| Formula | Symmetry | Method | Result |
|---|---|---|---|
| KGeAs | R3m, rhombohedral | r2SCAN+rVV10 | ΔHf -0.40 eV per atom |
| BiHg2BeF7 | P1 | r²SCAN | calculated minimum direct band gap 3.07 eV; calculated band gap including spin-orbit coupling 2.82 eV |
| Li4FeO5 | I4/m | r²SCAN | magnetization M 0.20 μB/atom |
| Li2PdTe | P63/mmc, hexagonal | r2SCAN+rVV10 | mass density 5.58 g/cm3; E_coh 3.27 eV per atom; D(EF) 0.075 per eV per atom |
| LaSnO2Cl | I4mm, tetragonal | r²SCAN | volume 19.6 Å³/atom |
| SbSe2 | P-3m1 | linear response in PBEsol | electron-phonon coupling parameter λel-ph 1.13 |
| LaMgSbO | P4/nmm, tetragonal | r²SCAN | ΔHf -2.10 eV per atom |
| CuAs2Cl | R3m, rhombohedral | DD-r2SCANH with spin-orbit coupling | excess of the smallest direct bandgap over the fundamental bandgap at the DD-r2SCANH level 0.23 eV |
| Nb4Mo11 | I4/m, tetragonal | r²SCAN | volume 16.2 Å³/atom |
| Ti2MoGeC2 | P63/mmc | r²SCAN | calculated band-gap energy 0.00 eV |
| ZnSe6 | C2 | HSE | calculated band-gap energy 1.86 eV |
| Ti2Au3Cd2 | I4/mmm, tetragonal | r2SCAN+rVV10 | mass density 12.21 g/cm3; decomposition energy (negative if stable) 28 meV/atom; E_coh 3.75 eV per atom; D(EF) 0.39 per eV per atom |